Formula & Space group & measured & Functional & Result \\
\hline
Ta5B4C & Pmmn & - & PBE & magnetic moment 0.0 μB/atom \\
Fe(OH)2F & Cc & - & r2SCAN & largest altermagnetic splitting 0.17 eV; mean altermagnetic splitting 0.036 eV; lead of the best altermagnetic order over the best other 52.5 meV per magnetic atom \\
MnVO3F3 & R3 & - & PBEsol & volume 11 Å³/atom \\
HfCo₃Si₂ & No. 191 & - & r2SCAN & calculated band gap 0.0 eV \\
K₄PdSn₄ & No. 137 & - & PBE & formation energy -0.3 eV/atom \\
Zr2TiO3 & P-62m & - & r2SCAN+U & formation energy -2.8 eV/atom \\
LaB₃O₆ & No. 5 & - & HSE06 & calculated least direct gap 6.64 eV \\
Ra₂SrTeO₆ & No. 225 & - & r2SCAN & formation energy -2.5 eV/atom \\
Rb₂Pb₂O₃ & No. 199 & - & G0W0@HSE06 & least direct gap by G0W0 from HSE06 3.43 eV; excess of the least direct gap over the band gap by G0W0 from HSE06 0.03 eV \\
Li₂C₂O₄ & No. 12 & - & HSE06 & calculated band gap 4.5 eV \\
Ca2SiP4 & I-42d & - & G0W0@r2SCAN & least direct gap by G0W0 from r2SCAN 1.55 eV; excess of the least direct gap over the band gap by G0W0 from r2SCAN 0.00 eV \\
LaFeReO₆ & No. 1 & - & r2SCAN & volume 13 Å³/atom \\
Ag₃AuS₂ & No. 166 & - & r2SCAN+rVV10 & formation energy 0.0 eV/atom \\
LiMgIrSn & F-43m & - & r2SCAN & volume 16 Å³/atom \\
Mg5SeS4 & R3m & - & r2SCANh & formation energy -1.6 eV/atom \\
NaSbSe₂ & No. 15 & NaSbSe2 (β, NaCl type, high-temperature modification, Fm-3m): density 4.68 g/cm³ (directly measured, not X-ray density) & r2SCAN+rVV10 & density 4.74 g/cm³; energy above competing phases -53 meV/atom; cohesive energy 3.08 eV/atom \\
Eu2SiSe4 & P21/m & - & r2SCAN+rVV10 & density 5.82 g/cm³; energy above competing phases -4 meV/atom; cohesive energy 4.48 eV/atom \\
HgH₂ & No. 36 & - & HSE06 & calculated least direct gap 4.27 eV \\
Mn2CoH5 & I4mm & - & r2SCAN & largest atomic moment 3.80 μB; magnetisation 0.00 T; lead of parallel spins over the best other order -188 meV per magnetic atom \\
Cs₂Rb₃Li₂F₇ & No. 139 & - & r2SCAN+rVV10 & calculated least direct gap 6.46 eV \\
NaSbF₆ & No. 148 & NaSbF6 (Fm-3m): formation enthalpy -2060 kJ/mol (298 K) & PBE & formation energy -2.5 eV/atom \\
CsIrO₄ & No. 62 & - & r2SCAN & volume 20 Å³/atom \\
La₂CoPtO₆ & No. 148 & - & r2SCAN & magnetic moment 0.0 μB/atom \\
LiCa₄As₂Te & No. 140 & - & PBE & formation energy -1.1 eV/atom \\